Computed values

- S-doped Σ13 (431)[-111] symmetric tilt grain boundary in bcc Mo, 1.01 nm² per solute atom: r2SCAN (remark: only its sign was checked against measurements) Rice-Wang change in the work of separation per solute atom (negative if embrittling) (solute left where the cleavage finds it) -2.46 eV, change in the work of separation per area (solute left where the cleavage finds it) -0.39 J/m²
- Mn at the Σ7 (321)[-111] symmetric tilt grain boundary in fcc Cu, one solute atom per 0.96 nm²: r2SCAN (remark: only its sign was checked against measurements) Rice-Wang change in the work of separation per solute atom (negative if embrittling) (solute left where the cleavage finds it) 0.21 eV, change in the work of separation per area (solute left where the cleavage finds it) 0.04 J/m²